parallel bilayer of MgCl2 on H-MoTe2 in AbA CaB stacking, site order bottom to top, uppercase = anion, coherently strained layers by LDA (remark: not checked against measurements) → E − E(AbA BcA) 10.56 meV per unit cell, interlayer distance between facing atomic planes 3.381 Å, electrostatic potential step Δφ across the slab (vacuum above minus below) 179.4 mV, interlayer shear frequency ω$_{S}$ in the rigid-layer model 13.3 cm⁻¹, interlayer breathing frequency ω$_{LB}$ in the rigid-layer model 31.3 cm⁻¹
parallel bilayer of SnS2 on H-MoTe2 with its upper layer shifted 7/12 of the cell's long diagonal from AbA AbC stacking, sites lettered from the bottom, anions in capitals, strained to a common lattice, AbA BcA is at 1/3 by r2SCAN+rVV10 (remark: not checked against measurements; rough, as the gap is nearly or fully closed) → E − E(AbA BcA) 28.98 meV per unit cell, interlayer distance between facing atomic planes 3.437 Å, electrostatic potential step Δφ across the slab (vacuum above minus below) -19.1 mV
a parallel bilayer of CdI2-type ZnCl2 on H-MoTe2 in AbA CaB stacking, sites lettered from the bottom, anions in capitals, strained to a common lattice by r2SCAN+rVV10 (remark: not checked against measurements) → E − E(AbA BcA) 9.07 meV per unit cell, interlayer distance between facing atomic planes 3.485 Å, electrostatic potential step Δφ across the slab (vacuum above minus below) 143.8 mV, interlayer breathing frequency ω$_{LB}$ in the rigid-layer model 28.8 cm⁻¹, interlayer electron transfer (bottom to top) -3.19 ×10¹² cm⁻²
parallel bilayer of PtS2 on H-MoTe2 in AbA AbC stacking, site order bottom to top, uppercase = anion, coherently strained layers by r2SCAN+rVV10 (remark: not checked against measurements) → E − E(AbA BcA) 101.35 meV per unit cell, interlayer distance between facing atomic planes 3.975 Å, electrostatic potential step Δφ across the slab (vacuum above minus below) -113.5 mV